Simulation summary

compound; space group; theory; elongation of the equilibrium shape; flatness of the equilibrium shape; share of the equilibrium shape on its main form of face [%]; mean surface energy of the equilibrium shape [J/m²]; formation energy of a 5 nm particle [eV per atom]; sphericity of the equilibrium shape
orthorhombic LaCu2Al4Si; Pmm2, orthorhombic; r2SCAN+rVV10; 1.09; 1.01; 25; 1.447; -0.160; 0.96
rhombohedral ordered HgTe0.8S0.2; R3m, rhombohedral; r2SCAN+rVV10; 1.1; 1; 54; 0.239; -0.078; 0.90